Computed values

amorphous SiO₂ with 4.1 OH/nm², band of the Si-O stretch of OH bonded to Si (mixed with the motion of the slab's own bonds; the lower in wavenumber of 2 such; 2 modes per cell) at the reacting site after the step O-H* + O-HfBr3* → (O)2HfBr2* + HBr (earlier: HfBr4 binds at O-H and loses Br as HBr), A_cell = 1.5 nm² | rev-vdW-DF2 (remark: such values missed their lab check in r2SCAN+rVV10; one small patch, and a learned potential made the glass; the product may have lower forms) | harmonic vibrational frequency (intensity-weighted average) 933 cm^-1
Ru(0001), with a quarter layer of O in hcp hollows (2×2), band of the symmetric Si-C stretch of CH3 bonded to Si (one mode per cell) at the reacting site after the step SiMe3(NMe2) → SiMe3* + NMe2*, A_cell = 1.0 nm² | rev-vdW-DF2 (remark: such values missed their lab check in r2SCAN+rVV10; the product may have lower forms) | vibrational frequency in the harmonic approximation 605 cm^-1
4H-carborundum, C-C pair (C_Si–C_Si), 4H polytype, charge +1, C1 symmetry, local vibrational mode: the 4th highest of 5, in a phonon gap | r²SCAN (remark: its lab check passed, but had no case like this) | vibrational frequency in the harmonic approximation 688 cm^-1 | wavenumber ν̃ in the harmonic approximation with both defect C atoms labelled with C-13 instead of C-12 684 cm^-1
hydroxyl-terminated monoclinic HfO₂(-111) with 2.3 terminal and 2.3 bridged OH per nm², gain peak (mostly the antisymmetric C-H stretch of CH3 bonded to C; the higher in wavenumber of 2 such) in the infrared difference spectrum (after less before, reacting groups only, field normal to the surface, 20 cm-1 line width) of the step O-H* + AlEt3 → O-AlEt2* + C2H6, A_cell = 1.3 nm² | r²SCAN+rVV10 (remark: such values missed their lab check in r2SCAN+rVV10; the product may have lower forms) | vibrational frequency in the harmonic approximation 3073 cm^-1
Rh(111) with no preadsorbed species, band of the symmetric Rh-N stretch of N bonded to two C and two Rh (mixed with the motion of the slab's own bonds; one mode per cell) at the reacting site before the step NMe2* + H* → HNMe2 (earlier: HNMe2 dissociates at a bond to H), A_cell = 1.0 nm² | rev-vdW-DF2 (remark: such values missed their lab check in r2SCAN+rVV10) | vibrational frequency in the harmonic approximation 309 cm^-1
hydroxylated monoclinic ZrO₂(001) (bridging OH density 7.5 nm⁻²), band of the bend of OH bonded to two Zr (the 3rd highest in wavenumber of 4 such; 3 modes per cell) at the reacting site after the step O-H* + MoO2Cl2 → O-MoO2Cl* + HCl, A_cell = 1.1 nm² | GGA-PBEsol (remark: such values missed their lab check in r2SCAN+rVV10; the product may have lower forms) | harmonic vibrational frequency (intensity-weighted average) 754 cm^-1
Mo(110) with no preadsorbed species, band of the C-H stretch of CH3 bonded to three Mo (the lower in wavenumber of 2 such; one mode per cell) at the reacting site after the step Pt(MeCp)Me3 → Pt(MeCp)Me2* + Me*, A_cell = 1.1 nm² | rev-vdW-DF2 (remark: such values missed their lab check in r2SCAN+rVV10; other bonds also changed, which the equation doesn't show; the product may have lower forms) | vibrational frequency in the harmonic approximation 2577 cm^-1
corundum (aluminium oxide), vacancy-C pair (Vac_Al–C_Al), charge +2, C1 but nearly C3 symmetry, local vibrational mode: the highest of 3 | HSE06 at r²SCAN's lattice (remark: its lab check passed, but had no case like this; the ground state's spin is unsure) | vibrational frequency in the harmonic approximation 1507 cm^-1